Calculations on a-SiO2/a-HfO2 (oxide layer: 75% Nb + 25% Be) with r²SCAN (remark: a learned potential made the glass) yield a threshold shift of -0.161 V, an added thickness of 2.82 Å and an energy per cation from its crystalline oxide of 0.169 eV.

With r²SCAN, we obtain for a Rh2Ge/CdZnTe2(001) Schottky contact an interface energy of 1.05 J/m².

With r2SCAN+rVV10 with HSE06 band edges, we obtain for the hexagonal Sr(0001)/tetragonal Cs2HgO2(101) interface, lattice match 3 (remark: this method failed a lab check: a barrier's change between two metals on one substrate) an electron barrier of 0.288 eV and a hole barrier of 3.12 eV.

Calculations on Tl on AlP(001) with r²SCAN yield an interface energy of 1.09 J/m².

With r2SCAN+rVV10, we obtain for hexagonal Tm(10-11)/W(110) [Im-3m], lattice match 2 a work of separation of 3.73 J/m², a shortest distance across of 2.80 Å and a contact potential of -1.55 eV.

With r²SCAN, we obtain for pyrochlore Bi2O7Ti2 a magnetic moment of 0.00 μB per atom.

With r2SCAN+rVV10 with HSE06 band edges, we obtain for tetragonal HfO2(001)/hexagonal ZnO(10-10) a valence offset (film less substrate) of -1.11 eV and a conduction offset (film less substrate) of 2.67 eV. In experiments on the interface of ZnO with HfO2, the conduction band offset is 2.29 eV (HfO2's edge is the higher).

With r²SCAN, we obtain for tetragonal Al3CuPr [No. 107] a density of 4.96 g/cm³, an energy above competing phases of -28 meV/atom and a states at Fermi level of 0.25 per eV per atom.

With r2SCAN+rVV10 with HSE06 band edges, we obtain for orthorhombic Sb2S3(100)/tetragonal WO3(001) a valence offset (film less substrate) of 1.61 eV and a conduction offset (film less substrate) of 1.73 eV.

With r2SCAN+rVV10, we obtain for 1L SnO contacted by TiTe2 a unrelaxed work of separation of 0.228 J/m², a spacing of 3.74 Å, a work function of the contact of 5.02 eV and a change of vacuum level on adding the sheet of -0.241 eV.

Calculations on the tetragonal Hf2Si(101)/rhombohedral RbSmS2(10-11) interface, lattice match 2 with r2SCAN+rVV10 with HSE06 band edges (remark: this method failed a lab check: a barrier's change between two metals on one substrate; 4f levels left out) yield an electron barrier of 0.140 eV and a hole barrier of 2.95 eV.

With r2SCAN+rVV10 with HSE06 band edges, we obtain for P-4m2 Si3Ge(112) [diamond structure (110)] on Pnma GdGaO3(001) (remark: 4f levels left out) a valence offset (film less substrate) of 4.16 eV and a conduction offset (film less substrate) of -0.841 eV.

Calculations on cubic CoSi2(111)/orthorhombic TlAgTe(001) with r2SCAN+rVV10 yield a shortest distance across of 2.53 Å and an interface dipole of 0.923 eV.

With r²SCAN, we obtain for Mg4OSe3 [Pmn21] a computed band gap of 2.74 eV.

With r2SCAN+rVV10, we obtain for orthorhombic HfSi2(010)/orthorhombic SrY2O4(001) (remark: this method failed a lab check: work of separation) a work of separation of 1.50 J/m².

Calculations on monoclinic Nb2O5(100)/cubic Mg2GeO4(111) with r2SCAN+rVV10 with HSE06 band edges yield a valence offset (film less substrate) of 0.596 eV and a conduction offset (film less substrate) of -0.546 eV.

Calculations on 1L MoTe2 contacted by TiTe2 with r2SCAN+rVV10 yield a unrelaxed work of separation of 0.281 J/m², a spacing of 3.76 Å, a work function of the contact of 5.02 eV and a change of vacuum level on adding the sheet of -0.185 eV.

With r2SCAN+rVV10, we obtain for tetragonal Y2BiO2(001)/tetragonal InGaSb2(001) [zincblende (100)] a shortest distance across of 3.10 Å and an interface dipole of 0.0220 eV.

With HSE06 with r2SCAN's spin-orbit shift, we obtain for a bilayer with MgBr2 on top of MoSeTe a computed lower sheet's gap of 1.59 eV and a computed upper sheet's gap of 5.90 eV.

With r2SCAN+rVV10 with HSE06 band edges, we obtain for the cubic Al(111)/rhombohedral RbHoO2(10-14) interface (remark: this method failed a lab check: a barrier's change between two metals on one substrate; 4f levels left out) an electron barrier of 1.36 eV and a hole barrier of 3.70 eV.

With r2SCAN+rVV10 with HSE06 band edges, we obtain for P-3m1 CaZn2P2(0001) on Fd-3m Si(111) a valence offset (film less substrate) of 0.0167 eV and a conduction offset (film less substrate) of 0.398 eV.

With r2SCAN+rVV10 with HSE06 band edges, we obtain for R-3m RbDyS2(10-14) on P4mm BaTiO3(210) (remark: 4f levels left out) a valence offset (film less substrate) of 1.02 eV and a conduction offset (film less substrate) of 0.872 eV.

Calculations on tetragonal TlSe(211)/monoclinic Ga2O3(100) with r2SCAN+rVV10 with HSE06 band edges yield a valence offset (film less substrate) of 3.13 eV and a conduction offset (film less substrate) of -0.513 eV.

With r2SCAN+rVV10, we obtain for Imm2 Cu2GeTe3(010) on C2/m Zn2V2O7(110) a shortest distance across of 1.99 Å and an interface dipole of -0.836 eV.